DFT results

formula  space group  case  theory  remark  result
As3 Nb4 P1  Cm  -  PBEsol  -  D(E) averaged from about 0.4 eV below to about 0.4 eV above EF 0.268 states/eV per atom
WTi2VS8 (tungsten titanium vanadium sulfide)  Cmm2  +2.4% biaxial strain in the (001) plane  GFN1-xTB (tight binding)  doubtful: it relaxed to a cell whose proportions differ from the given one's by over 8%  D(E) averaged from about 0.4 eV below to about 0.4 eV above EF 1.369 states/eV per atom; E_strain 9.209 meV/atom; ⟨σ∥⟩ (tension positive) 3.248 GPa